Calculated properties

formula  symmetry  case  functional  remark  result
rhombohedral HfCaO₃(112̄0) surface  R3̄, #148  8.3 Å thin film  HISS  doubtful: it includes the strain energy of another functional's geometry  surface formation energy 1.43 J m-2
cubic Ga₂MgCa  Fm3̄m, #225  -  r²SCAN  -  heat of formation -0.34 eV atom⁻¹
hexagonal PtLaAs(112̄0) surface  P6̄m2, #187  8.7 Å thin film  r²SCAN  -  electron work function 3.61 eV
trigonal Sn₃TiS₆Se₂  P3m1, #156  neutral S vacancy (VS) (site 4 of 6), 36-atom host supercell  r2SCAN+D3(BJ)  -  net spin magnetic moment per cell 1.963 μB; largest atomic spin magnetic moment 0.530 μB
tetragonal Sn₂IrRhBa(100) surface  P4/nmm, #129  6.9 Å thin film  HSE06  -  electron work function 3.52 eV
trigonal ordered Cs₁.₅Rb₀.₅KSb  P3m1, #156  substitutional Ba on the K site (BaK) (site 1 of 2), 1-in-8 replacement  LDA  doubtful  net spin magnetic moment per cell 0.000 μB; largest atomic spin magnetic moment 0.000 μB
BaTiP2S8  P-3  As substituting for P, 1 in 6  evGW0@PBEsol  -  calculated largest eigenvalue gap in the neighborhood of the Fermi level 1.849 eV; calculated ε(lowest unoccupied) − ε(highest occupied) 1.849 eV
rhombohedral Zn₂HgS₂Se(112̄0) surface  R3m, #160  7.9 Å thin film  HSE06  -  average nearest-neighbor distance 2.360 Å; separation of the film's two opposite outermost atomic planes 7.000 Å; shortest nearest-neighbor distance 2.264 Å
IrCo2NiGa4  R-3m  (11-20) surface, 4.1 Å film  r²SCAN  -  average nearest-neighbor distance 2.505 Å; separation of the film's two opposite outermost atomic planes 2.235 Å; shortest nearest-neighbor distance 2.491 Å
ZrPd4Zn5  P4/mmm  (110) surface, 8.7 Å film  r2SCAN+SOC  -  electron work function 4.47 eV
CrPS₃Te  -  nanosheet  HISS  -  E_vac − E_VBM 6.99 eV
hexagonal Al₃PdCa₃Ge₂(101̄0) surface  P6̄2m, #189  12.0 Å thin film  WC  -  electron work function 2.45 eV